{"compound": "Co1 Cu2 Ni3 Sn2", "space_group": "Fmmm", "system": "at 1.5 GPa", "method": "WC", "density of states within about 0.2 eV of the Fermi level [states/eV per atom]": 0.450}
{"compound": "Al2 W1", "space_group": "Cmcm", "method": "HSE12s", "density of states within about 0.2 eV of the Fermi level [states/eV per atom]": 0.174}
{"compound": "Ga2 In3 Rh1", "space_group": "Immm", "system": "on the lattice of Mg3RhGa2", "method": "r2SCAN+rVV10", "density of states within about 0.2 eV of the Fermi level [states/eV per atom]": 0.398}
{"compound": "Ag1 Al4 Ni2 Rh1", "space_group": "P4/mmm", "method": "HSE", "density of states within about 0.2 eV of the Fermi level [states/eV per atom]": 0.318}
{"compound": "TiMoCu", "space_group": "P4/nmm", "system": "-0.75% biaxial strain in the (100) plane", "method": "AM05", "density of states within about 0.2 eV of the Fermi level [states/eV per atom]": 0.537}
{"compound": "Mg1 Ru2 Ta1", "space_group": "Fm3̄m", "method": "r²SCAN", "density of states within about 0.2 eV of the Fermi level [states/eV per atom]": 0.710, "mean Fermi velocity [10⁵ m/s]": 4.267, "Drude plasma energy (mean over directions) [eV]": 5.016, "resistivity times mean free path, ρλ (mean over directions) [10⁻¹⁶ Ω m²]": 9.401}
{"compound": "Ca2 Co1 O3", "space_group": "Immm", "method": "GGA-PBEsol", "density of states within about 0.2 eV of the Fermi level [states/eV per atom]": 0.492, "spin polarisation near the Fermi level [%]": -78.25, "shear modulus (Hill average) [GPa]": 78.48, "Young's modulus (Hill average) [GPa]": 196.2, "largest spin moment on one atom [μB]": 0.939, "Poisson's ratio (Hill average)": 0.250}
{"compound": "Ge2 Mo1 Ni1", "space_group": "P4mm", "system": "on the lattice of MoNiCu2", "method": "LDA", "remark": "doubtful: the average over energy may be far from the value at the Fermi level itself, and can even change the other way", "density of states within about 0.2 eV of the Fermi level [states/eV per atom]": 0.521}